Simulation summary

Task: estimate the DFT-PBEsol result for perovskite CaTiO3 with 3 Y for Ca and 3 Al for Ti in 8 formula units (one quasi-random cell, stress-free) (remark: not checked against measurements; the perovskite cell's tilts and polarity may come from its cation order).
Answer: ΔE vs. 0.625 CaTiO3 (perovskite) + 0.375 YAlO3 (perovskite) 45.2 meV per formula unit